Simulation summary

Eu2ZnGe2OS6 [P-421m] / r2SCAN+D4 / spin moment of Eu: 6.80 μB